DFT results

| Crystal | Space group | Method | Result |
|---|---|---|---|
| As2Mg2Sn7Te8 | R-3m, No. 166 | r²SCAN | V/N 31.4 Å3/atom |
| cubic perovskite SrCrO3 | Pm-3m | r²SCAN | elongation of the Wulff polyhedron 1; flatness of the Wulff polyhedron 1; Wulff area ratio A_{hkl}/A_total for the dominant form 100 %; Wulff-averaged surface energy 0.76 J/m^2; E_f of a 5 nm nanoparticle -2.611 eV per atom; Wulff shape sphericity Ψ 0.95 |
| ordered Ni4Ga0.5Al0.5 | R-3m, No. 166 | r²SCAN | mass density 8.60 g/cm^3; decomposition energy (negative if stable) 13 meV/atom; atomisation energy per atom 4.63 eV per atom; total density of states (TDOS) at E_F 0.73 per eV per atom |
| Lu2S4Sn | Fd-3m, No. 227 | r2SCAN+rVV10 | mass density 5.46 g/cm^3; decomposition energy (negative if stable) 87 meV/atom; atomisation energy per atom 5.27 eV per atom |